* orthorhombic NbPb<sub>2</sub>ScO<sub>6</sub> in Amm2, (001)-plane biaxial strain: +2%: DFT (PBEsol) (remark: doubtful) minimum distance from Pb to its nearest neighbors 2.369 Å
* tetragonal CrVNd<sub>2</sub>O<sub>6</sub> in P4/mmm: DFT (PBE) length of lattice vector a 3.871 Å, c 7.691 Å, density ρ 7.024 g cm⁻³, mean nearest-neighbour distance 2.081 Å
* tetragonal SnPb<sub>3</sub>Te<sub>4</sub> in P4/mmm, (001)-plane biaxial strain: -1.2%: AM05 conduction-band effective mass 0.12 m_e
* cubic Na<sub>3</sub>InF<sub>6</sub> (sodium hexafluoroindate) in Fm-3m: HSE06@PBE calculated minimum direct band gap 6.955 eV
* orthorhombic ordered Sn<sub>0.4</sub>Si<sub>0.6</sub> in Imm2: PET-OMAD-S (machine-learned potential) volume per atom 25.3 Å³ per atom
* orthorhombic ordered Ta<sub>0.5</sub>Nb<sub>0.5</sub> in Cmmm, fixed TaMo cell: DFT (PBE) calculated band gap 0.00 eV
* rhombohedral Ga<sub>2</sub>NP in R3m: DFT (PBE) volume per atom 16.4 Å³ per atom
* Mg6S2Se3Te in P3m1: r2SCAN meta-GGA density ρ 3.051 g cm⁻³, mean nearest-neighbour distance 2.529 Å, length of lattice vector a 4.196 Å, c 20.50 Å, avg. NN distance at the Mg site (4 neighbors) 2.571 Å
* monoclinic Zr<sub>2</sub>Hf<sub>4</sub>C<sub>3</sub>N<sub>3</sub> in Cm, (010)-plane biaxial strain: -2.4%: DFT (PBE) volume per atom 11.9 Å³ per atom
* ScTaO4 in Cmc21: DFT-LDA (remark: doubtful) conduction-band effective mass 2.13 m_e
* monoclinic ZrHf<sub>2</sub>GeO<sub>8</sub> in P2/m, (001)-plane biaxial strain: -0.5%: r2SCAN meta-GGA direction-averaged hole mass m<sub>h</sub> (harmonic mean) 1.907 m_e, strain energy 0.652 meV atom⁻¹, half-trace of the in-plane stress tensor (compression negative) -1.597 GPa
* orthorhombic ordered Sn<sub>2.25</sub>Ge<sub>0.75</sub>O<sub>4</sub> in C222: SCAN direction-averaged hole mass m<sub>h</sub> (harmonic mean) 1.302 m_e
* LaBi2FeO6 in R3: DFT (PBEsol) (remark: doubtful) direction-averaged hole mass m<sub>h</sub> (harmonic mean) 2.059 m_e
* monoclinic Ti<sub>3</sub>NbO<sub>8</sub> in C2/m, (001)-plane biaxial strain: +1.2%: DFT (PBE) d<sub>max</sub> from Nb to its first coordination shell 2.024 Å, out-of-plane strain ε<sub>⊥</sub> for the (001) orientation -1.449 %
* gamma-lithium aluminum oxide, (001)-plane biaxial strain: -0.5%: DFT (PBE) calculated minimum direct band gap 4.822 eV
* orthorhombic Ag<sub>5</sub>PS<sub>4</sub>I<sub>2</sub> in Amm2, (001)-plane biaxial strain: +2%: DFT (PBEsol) (remark: without LO-TO splitting) highest-frequency Γ mode without LO–TO splitting 484 1/cm